formula	functional	remark	phonon-limited resistivity at 673 K (along a) [μΩ cm]	phonon-limited resistivity at 673 K (along c) [μΩ cm]	phonon-limited resistivity at 673 K (averaged over directions) [μΩ cm]
alpha-Pt2Si	r2SCAN+SOC + Boltzmann transport	the same calculation in r2SCAN missed its lab check	13.3	10.8	12.4